Computed values

- near-interface O vacancy in Al$_{2}$SiO$_{5}$/GaN(0001), interface 2 between GaN (N face, (000$\bar{1}$)) and amorphous Al$_{2}$SiO$_{5}$, 1.1 Å into the Al$_{2}$SiO$_{5}$: HISS (remark: one site in one model; a metastable level in HSE06; the same calculation in HSE06 missed its lab check) ε(+1/0) − E$_{VBM}$, GaN 2.19 eV
- Cl at the Σ9 (114)[1-10] symmetric tilt grain boundary in fcc Rh, substituting for Rh, 3.26 solute atoms per nm²: r2SCAN + Landauer transport (remark: this method missed its lab check on pure metals' clean boundaries; the solute changed the boundary's structure; may not be converged; the boundary changed form in its last relaxation) added area-specific resistance vs. the undoped boundary 0.112 fΩ m², resistance–area product (RA) 0.522 fΩ m², mean reflection coefficient for electrons 55.3 %, conductance per area from the Landauer formula 1.059 ×10¹⁵ S/m²